First-principles data

Compound, Space group, Method, Cell volume per atom [A^3/atom]
ordered Mg0.5Zn0.5Se, Pm, HSE06 hybrid DFT, 25
ordered Bi2S0.5TeSe1.5, Cm, GFN1-xTB (tight binding), 26